Compound; Space group; Theory; Unscreened plasma frequency [eV]; Square root of the mean-square Fermi velocity [×10⁵ m/s]; Product of electrical resistivity ρ and carrier mean free path λ [×10⁻¹⁶ Ω m²]; ωp,min [eV]; Largest intraband plasma frequency [eV]; ρλ along the most favorable axis [×10⁻¹⁶ Ω m²]
rhombohedral ZrNiAl2; R-3m, no. 166; r²SCAN; 3.18; 3.63; 19.6; 3.11; 3.31; 18.0